{"formula": "Ruddlesden-Popper barium orthoplumbate", "sg": "I4/mmm, No. 139", "case": "(001) surface plane, 13.3 Å slab", "xc": "DFT-LDA", "remark": "doubtful: it includes the strain energy of another functional's geometry", "E_surf [J/m^2]": 0.84}
{"formula": "WMoGe2Si2", "sg": "C2/m, No. 12", "case": "(100) surface plane, 16.2 Å slab", "xc": "GGA-PBE", "E_surf [J/m^2]": 1.85}